DFT results

Within DFT-r2SCAN, In2WMoO8 (P-1, No. 2) is found to have a mixing enthalpy with respect to P21/c WInO4 and P21/c MoInO4 of -42.09 meV per atom.